Simulation summary

decomposition of CH3C(CH3)NC(CH2)NCH(CH2)CH2* into CH3C(CH2)NC(CH2)NCH(CH2)CH2* and H* over Ni/Si-terminated NiSi(010) (lattice constants ordered b < a < c) by r2SCAN+rVV10//rev-vdW-DF2 (remark: not checked against measurements) → ΔrE for separately adsorbed species -0.83 eV
La2Si2O7 (amorphous), reaction La-O + H2 → La-H + H-O of one molecule with one La-O bond, typical-bond average, N = 3 by PBE0-D3(BJ) on r2SCAN+rVV10 geometries (remark: the same calculation in r2SCAN+rVV10 missed its lab check on reaction energies; a learned potential made the glass; the search is unsure in glasses with a metal; many such bonds gave no path; at some sites the attacked bond doesn't fully break) → net reaction energy E_rxn (reference: molecule in vacuum and empty glass matrix, negative values favorable) 1.49 eV
amorphous SiO2 surface with 1.4 free OH/nm², etch step (*O)3Si(OH) + HF(g) + NH3(g) → (*O)2SiF(OH) + *OH + NH3(g) (HF breaking the Si-O back bond, with NH3 as the proton's relay), four-coordinate Si site, Si-O = 1.62/1.63/1.65/1.66 Å in the initial state, 1.66 Å bond dissociates, 1.45 nm² periodic cell by HSE06-D3(BJ)//r2SCAN+rVV10 with a ωB97M-V cluster correction (remark: not checked against measurements; one patch of a glass that a learned potential made; one site of one small amorphous model; other bonds change too; the surface is metastable, as it has a lower form) → net energy change from isolated reactants to isolated products -2.01 eV, desorption energy of the gas-phase product 0.68 eV
clean Pt(111), reaction Ti(NMe2)4 → Ti(NMe2)3* + NMe2* (dissociative adsorption), lateral cell area of 1.07 nm² by RPBE//r2SCAN+rVV10 (remark: not checked against measurements; its electronic state is in doubt; other bonds change too) → reaction energy ΔE, separated reactants → product 1.21 eV
hydrogen-terminated silicon (110) with one Si-H bond per top-layer atom, etch step (*Si)(*SiH)2Si• + HF(g) → (*Si)(*SiH)2SiF + H(g) (the dangling bond taking F from HF), 1.25 nm² slab model by RPBE//r2SCAN+rVV10 (remark: not checked against measurements) → net energy change from isolated reactants to isolated products 0.39 eV
clean GaP(110) surface, etch step (*P)2(*PH)GaBr → the surface without it + GaBr(g) (GaBr leaving; once the site has reacted with 1 HBr), A = 1.25 nm² per surface cell by HSE06-D3(BJ)//r2SCAN+rVV10 (remark: not checked against measurements; it's only for a move to another site) → energy change of the surface reaction up to the adsorbed products, without desorption 2.12 eV
CH3CH(CH2)CH3 ligand loss from Al(CH3CH(CH2)CH3)Cl* to give AlCl* and CH3CH(CH2)CH3* on the Al-terminated (100) surface of NiAl by RPBE//rev-vdW-DF2 (remark: this method puts whole depositions too far uphill) → ΔrE for separately adsorbed species -0.57 eV
the reaction Hf(CH3)Cp2* → HfCp2* + CH3* on Hf/N-terminated HfN(100) by optB88-vdW//rev-vdW-DF2 (remark: this method puts whole depositions too far uphill) → ΔrE for separately adsorbed species -0.24 eV
the reaction CH3OH* → CH2OH* + H* on Ru(0001) precovered with 1.3 hfac per nm², 1.59 nm² cell, hfac: hexafluoroacetylacetonate by RPBE//rev-vdW-DF2 (remark: not checked against measurements) → ΔrE for separately adsorbed species 0.06 eV
SnO2 (amorphous), reaction Sn-O + CH3OH → Sn-OCH3 + H-O of one molecule with one Sn-O bond, attack on Sn bonded to 6 O, cleaving one typical 2.28 Å bond to O that links 3 Sn, at 100° and 136° to that bond by PBE0-D3(BJ) on r2SCAN+rVV10 geometries (remark: the same calculation in r2SCAN+rVV10 missed its lab check on reaction energies; a learned potential made the glass; other bonds change too; the search is unsure in glasses with a metal; the molecule falls apart with no barrier) → net reaction energy E_rxn (reference: molecule in vacuum and empty glass matrix, negative values favorable) 3.33 eV
Y2O3 (amorphous), reaction Y-O + HBr → Y-Br + H-O of one molecule with one Y-O bond, minimum from a search over such bonds by rev-vdW-DF2 on r2SCAN+rVV10 geometries (remark: the same calculation in r2SCAN+rVV10 missed its lab check on reaction energies; a learned potential made the glass; the search is unsure in glasses with a metal; the attacked bond doesn't fully break; includes a lasting rearrangement of the glass) → net reaction energy E_rxn (reference: molecule in vacuum and empty glass matrix, negative values favorable) -1.32 eV
SiH2Cl2* → SiH2Cl* + Cl* step on Si-terminated CoSi2(111) at a CO precoverage of 3.6 nm⁻², lateral cell area: 1.12 nm² by RPBE//rev-vdW-DF2 (remark: not checked against measurements) → ΔrE for separately adsorbed species -0.08 eV
bare hexagonal La2O3(0001), etch step *OH + *OH → *O + H2O(g) (H2O forming from OH and a neighbouring OH; once the site has reacted with 2 HCl), 1.20 nm² cell by RPBE//r2SCAN+rVV10 (remark: not checked against measurements; other bonds change too; the initial surface may have a lower form) → net energy change of the reaction ending in isolated products 0.79 eV, reaction energy to the pre-desorption adsorbed state 0.48 eV
the reaction Rh(CH2CHCHCH)* → Rh* + CH2CHCHCH* on Rh(100) by RPBE//rev-vdW-DF2 (remark: this method puts whole depositions too far uphill) → ΔrE for separately adsorbed species -0.01 eV
RuHCl(CO)3* + H* → RuCl(CO)3* + H2* step on the (110) surface of RuAl with mixed Al/Ru termination by r2SCAN+rVV10//rev-vdW-DF2 (remark: this method puts whole depositions too far uphill; the slab's lower magnetic state isn't used) → ΔrE for separately adsorbed species 0.03 eV
reaction Al(CH3CH(CH2)CH3)3I* → Al(CH3CH(CH2)CH3)2I* + CH3CH(CH2)CH3* on Al/Cu-terminated θ-CuAl2(101) by RPBE//rev-vdW-DF2 (remark: this method puts whole depositions too far uphill) → ΔrE for separately adsorbed species -0.64 eV